δ-tungsten mononitride, dilute Sc incorporated on the W sublattice (Sc_W) / r2SCAN (remark: with a chemical potential of 0.0 eV for the replaced atom) / dissolution energy from the elemental solute -4.94 eV
MgMnO6Y2 (C2/m), (1 1 1) facet, O-terminated, with O and O beneath / r²SCAN+U / magnetic moment within the atomic spheres of the uppermost Mn atoms 2.47 μB
CaP (calcium monophosphide) (P-62m), Ge incorporated on the P sublattice (Ge_P), Wyckoff position 4h (1/3, 2/3, 0.2) / r²SCAN with HSE06 band edges / (0/+) charge transition level above the VBM 0.15 eV / donor ionization energy (0/+) 0.86 eV / acceptor ionization energy (−/0) 0.53 eV / (−/0) charge transition level below the CBM 0.48 eV
ClHIPu (R3m) / HSE06 / computed monolayer band gap 2.99 eV
c-diindium trioxide, complex formed by C incorporated on the O sublattice and F incorporated on the O sublattice (C_O–F_O) / HSE06 (remark: shallow levels aren't counted) / lowest stable q -1 e
CaAl2Si2-type BaMg2As2 (P-3m1), (10-10) surface, ending in half a plane of Ba over MgAs, from the bulk band edges / HSE06 / VBM depth below vacuum 3.1 eV
Pb2SmAl3O8 (Pn-3m), Pb on Sm's site / r²SCAN with HSE06 band edges (remark: The perfect crystal gains by a distortion that a defect or a carrier set off in another calculation, so it is probably unstable at 0 K, and these numbers are for the undistorted form; 4f levels left out) / acceptor ionization energy (−/0) 1.73 eV / (−/0) charge transition level below the CBM 2.34 eV
Ba3SrO4 (Cmmm), Sr vacancy / r²SCAN with HSE06 band edges (remark: further charges may be stable) / (2−/−) charge transition level above the VBM 0.92 eV / (2−/−) charge transition level below the CBM 2.47 eV
orthorhombic silicon(IV) selenide (Ibam), Cr incorporated on the Si sublattice (Cr_Si) / HSE06 / acceptor ionization energy (−/0) 0.88 eV / (−/0) charge transition level below the CBM 1.82 eV
BiGaPt2Zr2 (I-42d), (1 1 2) facet, Zr-terminated, with Zr and Pt beneath, from the bulk band edges / HSE06 / E_vac − E_CBM 2.4 eV
Al4GaP5 (Imm2), interstitial H atom (H_i), at the allowed chemical potentials that minimize its formation energy / r²SCAN with HSE06 band edges / defect formation energy at the valence band maximum (q = +1) 0.88 eV / defect formation energy at the valence band maximum (q = 0) 2.86 eV / defect formation energy at the valence band maximum (q = -1) 3.52 eV
Ba2MgSi2O7 (P-421m), Al on Si's site, in the growth that favours it most / r²SCAN with HSE06 band edges (remark: further charges may be stable) / defect formation energy at the valence band maximum (q = +1) 1.72 eV / defect formation energy at the valence band maximum (q = 0) 1.51 eV / defect formation energy at the valence band maximum (q = -1) 3.48 eV
BaSm2PtO5 (P4/mbm), interstitial O / r²SCAN with HSE06 band edges (remark: further charges may be stable; 4f levels left out) / acceptor ionization energy (−/0) 1.50 eV / (−/0) charge transition level below the CBM 2.40 eV / (2−/−) charge transition level above the VBM 2.67 eV / (2−/−) charge transition level below the CBM 1.23 eV
Cu2ZnGeSe4 (CZGeSe) (I-4), (1 1 0) facet, CuZnSe2-terminated, with CuGeSe2 beneath / r2SCAN / work function Φ 5.6 eV
BaGe2P2 (P42mc), (1 0 1) facet, terminated by 2 Ge, with Ge and BaP2 beneath, from the bulk band edges / HSE06 / E_vac − E_CBM 3.4 eV
O9Te4 (R-3), Te vacancy defect (Vac_Te), 18f (0.02, 0.28, 0.58) / HSE06 (remark: further charges may be stable) / (2−/0) charge transition level above the VBM 2.04 eV / (2−/0) charge transition level below the CBM 1.53 eV / (4−/2−) charge transition level above the VBM 2.21 eV / (4−/2−) charge transition level below the CBM 1.37 eV